Simulation summary

Crystal & Space group & Functional & Localized surface plasmon resonance quality factor −ε$_1$/ε$_2$ at 633 nm & Solar-weighted absorptance of an optically thick sample [%] \\
\hline
Ba4Nb3O10 & I4/mmm & r2SCAN & 0.18 & 48 \\